Simulation summary

clean Si<sub>0.5</sub>Ge<sub>0.5</sub>(001)-(2×1), coherently strained to the Si lattice constant (−2.0%), reaction Ge (adatom) + Si (top layer) → Ge (top layer) + Si (adatom) (an adatom's exchange into the top layer), 2.36 nm² simulation cell / rev-vdW-DF2//r2SCAN+rVV10 (remark: not checked against measurements; one random arrangement of the alloy) / Δ<sub>r</sub>E 0.32 eV
a-MoO<sub>3</sub> with 4.1 OH/nm² (Mo native oxide model), reaction OH* + H2 → H* + H2O, surface cell area 1.46 nm², p = 10 Pa / transition-state theory on ωB97M-V//r2SCAN+rVV10 (remark: not checked against measurements; one patch of a glass that a learned potential made; other bonds change too) / E<sub>A</sub> (Arrhenius) for volatile product desorption at 250 °C 0.77 eV / common logarithm of k<sub>des</sub> in s⁻¹ for the volatile product at 250 °C 9.5
gas-phase ligand exchange Ir(acac)(CO)2 + SiH(CH3)3 → IrH(CO)2 + Si(CH3)3(OC(CH3)(CHC(CH3)(O))), acac: acetylacetonate / transition-state theory with Eckart tunneling on PBE0-D3(BJ)//ωB97X-D3(BJ) (remark: not checked against measurements) / log10 rate constant (cm3 molecule-1 s-1, 100 °C, high-P limit) -30.1 / log10 rate constant (cm3 molecule-1 s-1, 200 °C, high-P limit) -27.0 / log10 rate constant (cm3 molecule-1 s-1, 300 °C, high-P limit) -25.0 / log10 rate constant (cm3 molecule-1 s-1, 400 °C, high-P limit) -23.5
substitutional fluorine impurity (F_O) in amorphous Ga<sub>2</sub>O<sub>3</sub>, O site, first coordination shell in the undefected structure: 3 Ga at 1.82, 1.91, 1.95 Å / r²SCAN (remark: a learned potential made the glass; not checked against measurements; one site in one model) / energy change on filling the oxygen vacancy from ½F<sub>2</sub> (charge 0 before and +1 after, Fermi level at the conduction band edge, negative if favourable) -4.57 eV / energy change on filling the oxygen vacancy from ½F<sub>2</sub> (charge +2 before and +1 after, Fermi level at the conduction band edge, negative if favourable) -4.91 eV
isolated neutral Xe–Cs atom pair, lowest-energy electronic state found / scalar-relativistic r2SCAN / energy of the highest occupied orbital at an internuclear distance of 0.8 Å -4.06 eV / energy of the highest occupied orbital at an internuclear distance of 0.9 Å -3.03 eV / energy of the highest occupied orbital at an internuclear distance of 1 Å -3.11 eV / energy of the highest occupied orbital at an internuclear distance of 1.1 Å -2.69 eV / energy of the highest occupied orbital at an internuclear distance of 1.2 Å -1.84 eV / energy of the highest occupied orbital at an internuclear distance of 1.3 Å -2.59 eV
molybdenum disilicide in No. 139, Li diffusing by the vacancy mechanism, substituting for Si, as a complex with a vacant Si site / PBEsol on r2SCAN geometries (remark: not checked against measurements; may not be converged with the cell's size) / E<sub>b</sub>(solute–vacancy), with E<sub>b</sub> > 0 for attraction -0.59 eV
Co_Mo in free-standing monolayer 2H-MoSe<sub>2</sub> / dielectric-dependent range-separated hybrid r2SCAN (remark: its spin or shape changed in this method; such values missed their lab check) / transition level ε(+1/+2) measured from the VBM -0.13 eV / transition level ε(+1/+2) measured down from the CBM 2.56 eV / ε(+2/+1) vs. vacuum -6.11 eV / transition level ε(0/+1) measured from the VBM 0.79 eV / donor ionization energy (0/+1) 1.65 eV / ε(+1/0) vs. vacuum -5.20 eV
the aqueous conversion of [Cu(C7H4O3)(H2O)4] (octahedral, doublet, ligand bound by 1 carboxyl O and 1 phenolic O) to [Cu(C7H4O3)(H2O)2] (square planar, doublet, ligand bound by 1 carboxyl O and 1 phenolic O), balanced by liquid water; ligand, in any protonation state: salicylate / ωB97M-V/SMD//B3LYP-D4 with no outer waters (remark: not checked against measurements) / ΔG° at 25 °C -0.4 kJ/mol